Computed values

beta-Si3N4, substitutional Pd impurity at the Si site by r²SCAN with HSE06 band edges -> zero-phonon energy for hole capture at a centre of charge -2 2.99 eV, reorganization energy for hole capture by the q = -2 defect 0.70 eV, average phonon energy for hole capture in charge state -2 85 meV, lower bound to the Huang-Rhys S factor for hole capture at a centre in charge state -2 8.2, classical barrier for nonradiative hole capture in charge state -2 1.87 eV, photoluminescence linewidth at 300 K for recombination of a valence-band hole with the defect in charge state -2 0.60 eV